First-principles data

Formula, Symmetry, Case, Functional, Remark, Result
magnesium cadmium tin selenide Mg2CdSnSe4, C2, -, HLE17, -, average DOS within approximately ±0.4 eV of the Fermi level 0.036 states/eV per atom
copper tungsten sulfide CuWS4, P2/c, at 2 GPa, optB88-vdW, -, average DOS within approximately ±0.4 eV of the Fermi level 0.490 states/eV per atom
Sr-Li-Pt compound SrLi2Pt, Cmcm, -, r2SCAN, -, average DOS within approximately ±0.2 eV of the Fermi level 0.278 states/eV per atom; GH 16.78 GPa; Hill Young's modulus EH 43.17 GPa; VRH Poisson's ratio 0.286; longitudinal wave velocity of the polycrystalline aggregate 3.210 km s⁻¹; transverse sound velocity vt of the polycrystalline aggregate 1.757 km s⁻¹
barium copper indium sulfide BaCu3InS4, Ama2, -, r2SCAN, -, onset of the high-absorption region (α ≥ 10/μm) 2.308 eV; optical reflectance for 589 nm light 26.66 %; refractive index n (λ = 589 nm) 3.099; extinction coefficient κ (λ = 589 nm) 0.318; refractive index n (λ = 193 nm) 2.052; extinction coefficient κ (λ = 193 nm) 1.564
Cu-Zr compound CuZr, Cm, -1.5% uniaxial strain along [001], r2SCAN, -, longest Zr bond length in the first coordination shell 3.361 Å; mean transverse normal strain 0.633 %
Bi2SeO6, Ccce, -, HSE06, -, calculated Eg 3.41 eV
Co4AgNi, P-6m2, -, HSE06, -, total magnetic moment per atom 1.56 μ_B/atom
iron diboride, P6/mmm, on the lattice of TaB2, PET-OMat-S (machine-learned potential), -, elastic modulus C44 11.07 GPa; VRH Poisson's ratio 0.341
Ir-Ru compound IrRu7, Fm-3m, -, RPA@PBEsol, doubtful: it includes the strain energy of another functional's geometry, ΔHf 0.05 eV atom⁻¹
molybdenum manganese iridium germanide MoMnIrGe, F-43m, -1% uniaxial strain along [001], LDA, -, total magnetic moment per atom 0.53 μ_B/atom
Ti-Cr-Ru compound Ti2CrRu, Fm-3m, -, LDA, doubtful, ΔHf -0.33 eV atom⁻¹
Sc-Ag-Zn compound Sc5Ag4Zn, P4/mmm, "-4.5% uniaxial strain along [110], other dimensions held", HSE06, doubtful, strain energy 18.23 meV atom⁻¹